Computed values

Compound & Space group & Case & Functional & Remark & Result \\
\hline
ordered Hf0.5Ti0.5Au & P4mm & at 5 GPa & mBEEF & - & volume 17.1 Å³ per atom \\
NiCuC4N4 & Cmcm & - & PBEsol+SOC & - & net magnetic moment 0.10 μB per atom \\
Al3P2As & P-4m2 & - & DFT (PBEsol) & - & hole mass (harmonic mean over directions) 0.337 m_e; shear modulus (Hill average) 43.60 GPa; Young's modulus (Hill average) 111.1 GPa; elastic constant C11 149.3 GPa; elastic constant C12 34.80 GPa \\
SnB & R3m & - & PET-OMat-S (machine-learned potential) & - & volume 17.2 Å³ per atom \\
RuNi3Si8 & Pm-3m & +2.4% biaxial strain in the (001) plane, other dimensions held & DFT (PBEsol) & doubtful & energy relative to the unstrained cell 16.43 meV/atom \\
antiperovskite Ti3AlC & - & -1.2% biaxial strain in the (001) plane & HSE03 & - & theoretical band gap 0.00 eV \\
NaMgBN2 & I-4m2 & - & r2SCAN meta-GGA & - & highest zone-centre vibration of the computed cell 1728 cm⁻¹ \\
KInO2 & P63/mmc & +2% biaxial strain in the (11-20) plane & DFT (PBEsol) & - & volume 14.8 Å³ per atom \\
alpha-V2O5 & - & +1% biaxial strain in the (001) plane, other dimensions held & HSE06+BSE & - & binding energy of the lowest direct exciton 1.252 eV; energy of the lowest bright exciton 2.905 eV \\
MnInGaTe4 & I-4 & on the lattice of MgInGaTe4 & DFT (PBEsol) & - & largest spin moment on one atom 4.275 μB \\
CuAlSnSe4 & I-4 & - & PET-OMat-S (machine-learned potential) & - & volume 25.8 Å³ per atom \\
Cs2Na2OI2 & I4/mmm & - & MACE-MPA-0 (machine-learned potential) & - & elastic constant C11 24.91 GPa; elastic constant C12 20.40 GPa; elastic constant C13 2.49 GPa; elastic constant C33 17.29 GPa; elastic constant C44 -0.06 GPa; highest zone-centre vibration of the computed cell 275.3 cm⁻¹ \\
K2ZrCl2I4 & C2/m & - & HSE06 hybrid DFT & without LO-TO splitting & highest zone-center phonon frequency 313 cm⁻¹ \\
ZrS2 & R-3m & +1% biaxial strain in the (0001) plane & HSE06+D3(BJ) & - & lowest optical phonon at the zone centre (negative if imaginary) 26.47 cm⁻¹ \\
TaCuSn & P63/mmc & - & DFT-LDA & without LO-TO splitting & highest zone-center phonon frequency 221 cm⁻¹ \\
CuAgSO4 & I-4 & - & r2SCAN meta-GGA & - & formation energy -0.98 eV per atom \\